crystal & symmetry & system & functional & result & measured \\
\hline
Ag₅Mn₄O₁₀ & #1 & - & r2SCAN+U & volume 11.9 Å^3/atom & - \\
Ba₃In₂Sn₂ & #136 & - & r2SCAN & volume 39.5 Å^3/atom & - \\
Ti₄Fe₃Co₉ & #221 & - & r2SCAN & volume 12.2 Å^3/atom & - \\
lithium zinc thiophosphate & #112 & ion: Li, by: interstitial & the learned potential PET-MAD (on structures that it relaxed and DFT didn't) & MLIP-predicted Em(Li_i) 0.32 eV; energy barrier for interstitial lithium migration in three dimensions from a machine-learned interatomic potential 0.77 eV & - \\
chlorine trifluoride & #62 & - & r2SCAN+rVV10 & lattice energy 53.7 kJ mol⁻¹ & - \\
Sr₂P₂S₆ & #14 & - & r2SCAN & volume 24.2 Å^3/atom & - \\
TiCoP & Pnma & - & PBE & bulk modulus B 211 GPa & - \\
Na₂CoH₅ & #123 & - & r2SCAN & net spin moment 0.00 μ_B/atom & - \\
FeSCl & #29 & - & r2SCAN+rVV10 & volume 23.1 Å^3/atom & - \\
aluminum trifluoride & #213 & - & r2SCAN & mass density 2.84 g/cc; energy above the convex hull of competing phases 144 meV per atom; cohesive energy of the solid 5.28 eV atom⁻¹ & AlF3 (R-3c): cohesive energy = 2067.5 kJ/mol (298.15 K, enthalpy of atomisation at 298 K); AlF3 (trigonal, R-3c): density = 3.1 g/cm³ \\
Sr4HgCdSn2 & R-3m & - & r2SCAN & calculated band gap Eg 0.18 eV & - \\
Cs₂MnCrO₄ & #82 & - & r2SCAN & volume 18.6 Å^3/atom & - \\